Simulation summary

- aqueous cleavage of the Si-O bond of Si(OH)2-O in the ring Si(OH)2O(Si(OH)2O)3 (a cluster model of SiO2) by water (helped by H3PO4), 3 additional explicit H₂O, etchant at 1 mol L⁻¹, associative reaction path: ωB97M-V/C-PCM//B3LYP-D4 (remark: this method missed its lab check) overall free-energy barrier ΔG‡ (25 °C, largest climb from the reactants or any earlier minimum) 80.8 kJ/mol, log10 k (Eyring, per bond, k in s⁻¹, 25 °C, 1 M etchant) -1.4
- aqueous cleavage of the Si-O bond of Si(CH3)3-OSi(OH)3 (a cluster model of a silylated oxide or low-k film) by HO2⁻ (keeping its O-O bond), 3 additional explicit H₂O, etchant at 1 mol L⁻¹, associative reaction path: r2SCAN-D4/SMD//B3LYP-D4 (remark: this method missed its lab check) overall free-energy barrier ΔG‡ (25 °C, largest climb from the reactants or any earlier minimum) 82.0 kJ/mol, log10 k (Eyring, per bond, k in s⁻¹, 25 °C, 1 M etchant) -1.6
- the aqueous cleavage of the Si-O bond of Si(OH)3-OSi(OH)F2 (a cluster model of SiO2) by HF, 3 further explicit waters, etchant at 1 mol/L, associative path: ωB97M-V/C-PCM//B3LYP-D4 (remark: this method missed its lab check) overall free-energy barrier ΔG‡ (25 °C, largest climb from the reactants or any earlier minimum) 45.8 kJ/mol, log10 k (Eyring, per bond, k in s⁻¹, 25 °C, 1 M etchant) 4.8
- hydrolysis of the Ge–Si bond in the SiGe cluster model GeF3-SiH3 by H2O in aqueous solution, model with 3 extra explicit waters, reacting associatively in pure water: r2SCAN-D4/SMD//B3LYP-D4 (remark: this method missed its lab check; ωB97M-V's barriers for Ge and SiGe are far above those from measured etch rates) overall free-energy barrier ΔG‡ (25 °C, largest climb from the reactants or any earlier minimum) 159.8 kJ/mol, decadic logarithm of the Eyring–Polanyi rate per bond in s⁻¹ at 25 °C in neat water -15.2